DFT results

compound  symmetry  system  theory  result
Ti2PoO6  #12  -  r2SCANh  net magnetization 0.00 μ_B/atom
GaSiSe  #166  -  HSE06 hybrid DFT  computed band gap 1.59 eV
Ni20Mg3B6  #225  (100) face, spin-unpolarized  r2SCAN meta-GGA  surface energy per unit area 2.44 J/m^2
Al2BeSiO6  #62  -  r2SCAN meta-GGA  enthalpy of formation -3.09 eV atom⁻¹
Co3CuO6  #12  -  r2SCAN meta-GGA  largest atomic magnetic moment 0.54 μ_B; spontaneous magnetization 0.23 T; Fermi-level spin polarization magnitude 100 %; FM stabilisation energy against the most favourable competing order 10 meV per magnetic atom
La4O4Se3  Amm2  -  r2SCAN+rVV10  enthalpy of formation -3.16 eV atom⁻¹
HfZnN2  #33  -  r2SCAN meta-GGA  shear modulus G 50.7 GPa; Young's modulus (Y) 137 GPa
CdAu6Y2  #139  (110) face  r2SCAN meta-GGA  electron work function 4.01 eV